Simulation summary

r²SCAN run on Fe₁₃Ge₃ in Pm3̄m, (111) face, outermost layer Fe (out of 4 Fe), subsurface 3 Fe (out of 4 Fe) and 4 Fe finished: work function φ = 4.07 eV